Computed values

Mo (space group Im-3m), Ti-O pair (Ti on Mo's site and interstitial O), 108-site supercell, 3.53 Å apart, sharing 2 host neighbours, O beside 6 Mo | RPBE on rescaled r²SCAN geometries (remark: not checked against measurements) | binding energy (positive if they attract) 0.045 eV
melt-quenched amorphous InGaZnO4 (quench rate 270 K/ps), O atom (neighbours Ga at 1.88 Å (which has 4 O), Zn at 1.99 Å (4 O), Zn at 2.00 Å (4 O), In at 2.48 Å (5 O); 2.78 Å from the defect) at an O vacancy (charge +1; the missing O was bonded to 2 In and 2 Zn; nearest metals Zn at 1.8 Å, In at 2.0 Å, Zn at 2.1 Å, In at 2.4 Å and Ga at 3.4 Å) | r2SCAN (remark: a learned potential made the glass; it may ionize in a larger cell; this form is never the stable one in HSE06) | net s spin on the atom (in its PAW sphere) 0.009 electrons | net p spin on the atom (in its PAW sphere) 0.030 electrons
reaction Al(Me-amd)I* → AlI* + Me-amd* on Al-terminated θ-CuAl2(001), Me-amd: N,N'-dimethylacetamidinate | RPBE//rev-vdW-DF2 (remark: this method puts whole depositions too far uphill) | reaction energy (each species adsorbed separately) -0.12 eV
gas-phase formation of SiHCl(CH3)2 and SiH2ClCH3 from SiH(CH3)3 and SiH2Cl2 via ligand exchange | PW6B95-D3(BJ)//ωB97X-D3(BJ) (remark: not checked against measurements) | reaction enthalpy at 298 K -20.5 kJ/mol
Si(100)-(2×1) with coadsorbed NH2 and H (one pair per dimer, all NH2 along one edge of the dimer row), band of the antisymmetric Hf-Cl stretch of Cl bonded to Hf (mixed with the motion of the slab's own bonds; one mode per cell) at the reacting site after the step N-H* + HfCl4 → N-HfCl3* + HCl, 1.2 nm² surface cell | PBEsol (remark: the product may have lower forms; less sure, as it couples to atoms that were held) | harmonic wavenumber 327 cm-1
amorphous indium gallium zinc oxide with an atomic ratio of In:Ga:Zn = 2:1:2, 14 Ga atoms, undefected host, quenched structure no. 1 | LAK on r²SCAN geometries (remark: such values missed their lab check; a learned potential made the glass) | mean size of the quadrupole coupling C_Q of ⁷¹Ga (over all) 15.6 MHz | mean size of the quadrupole coupling C_Q of ⁷¹Ga (over the 9 bonded to 4 O) 14.9 MHz | mean size of the quadrupole coupling C_Q of ⁷¹Ga (over the 5 bonded to 5 O) 16.9 MHz
the gas-phase ion-pair formation e⁻ + InMe2(NMe3) → InMe(NMe3)⁺ + CH3⁻ + e⁻ | r²SCAN-D4//ωB97X-D3(BJ) (remark: not checked against measurements) | thermochemical threshold energy at 0 K 7.62 eV
bare, unpassivated (110) RuAl, O atom (bonded to C and Al, and to Al of the surface) of intact adsorbed AlMe2(OiPr), surface concentration Γ = 1.00 nm⁻² | r²SCAN+rVV10 (remark: at best metastable, as a reacted form is lower) | bond length O-C 1.43 Å | bond length O-Al 1.84 Å | bond length O-Al (to the surface) 1.93 Å | height above the adsorbate-free surface's top heavy atom 2.1 Å